Crystal; Space group; System; Method; Remark; Result
GaN(0001) with 3/4 ML of F (1 ML = one per top-layer Ga atom); -; "surface Ga atom (bonded to 3 N and 2 F; 1.8 Å below the surface's top heavy atom; one of 3 alike)"; r²SCAN on r²SCAN+rVV10 geometries; the slab has an unscreened polarization field; "Q_Bader of Ga (ground state) 1.75 e; atoms-in-molecules (AIM) charge on Ga with the core vacancy present and its charge counted 2.04 e"
IGZO; P2/m; defect pair of a F interstitial and a H interstitial, Ga and Zn ordered in rows, charge 0, atom: Ga with 5 O at 1.90 to 2.08 Å and 1 F at 1.93 Å, 1.9 Å from the defect; r2SCAN meta-GGA; -; "QTAIM atomic charge of Ga in the ground state 1.99 e; change in Ga Bader charge relative to the perfect crystal 0.06 e"
beta-gallium(III) oxide; C2/m; Ca incorporated on the Ga sublattice, charge -1, on the Ga site with 6 O at 1.94 to 2.07 Å, atom: Ga with 6 O at 1.89 to 2.07 Å, 3.1 Å from the defect; r2SCAN meta-GGA; -; "QTAIM atomic charge of Ga in the ground state 1.99 e; change in Ga Bader charge relative to the perfect crystal -0.01 e"
zinc-blende gallium arsenide; -; O incorporated on the As sublattice, in the q = +1 charge state; r2SCAN meta-GGA; -; "q_Bader(Ga) averaged over 3 atoms 2.0 Å from the defect center 0.90 e; Bader charge on a single Ga atom at 3.4 Å from the defect centre 0.64 e; q_Bader(As) averaged over 3 atoms 3.6 Å from the defect center -0.66 e; q_Bader(As) averaged over 6 atoms 3.9 Å from the defect center -0.66 e; q_Bader(Ga) averaged over 2 atoms 4.3 Å from the defect center 0.67 e; q_Bader(As) averaged over 3 atoms 4.5 Å from the defect center -0.66 e"